DFT results

the reaction C2H5* → CH3* + CH2* on Ru(10-11) was studied in harmonic transition-state theory on RPBE//rev-vdW-DF2, where its log10 of the forward rate constant in s⁻¹ at 200 °C equals 3.4, its log10 of the forward rate constant in s⁻¹ at 300 °C equals 5.1, its log10 of the forward rate constant in s⁻¹ at 400 °C equals 6.4 and its lg(k_rev/s⁻¹) at 300 °C, site-normalised, unit coverages equals 1.2.

Within harmonic transition-state theory on r²SCAN+rVV10//rev-vdW-DF2, acac* + N2H4* → Hacac* + NH2NH* on Mo(111) (Hacac: acetylacetone (enol), acac: acetylacetonate) (remark: the same calculation in rev-vdW-DF2 missed its lab check on barriers) is found to have a log10 of the forward reaction rate per site in s⁻¹ at unit coverages and 200 °C of 7.9, a log10 of the forward reaction rate per site in s⁻¹ at unit coverages and 300 °C of 8.7, a log10 of the forward reaction rate per site in s⁻¹ at unit coverages and 400 °C of 9.3 and a lg(k_rev/s⁻¹) at 300 °C, site-normalised, unit coverages of 7.8.